| Crystal | Symmetry | Theory | Interband ε2 (0.5 eV) | Interband ε2 (0.75 eV) | Interband ε2 (1 eV) | Interband ε2 (1.25 eV) | Interband ε2 (1.5 eV) | Interband ε2 (2 eV) |
|---|---|---|---|---|---|---|---|---|
| Sr3Zn2In2Ge4 (strontium zinc indium germanide) | P-3m1 | r2SCAN | 4.0 | 1.6 | 1.7 | 9.4 | 19 | 25 |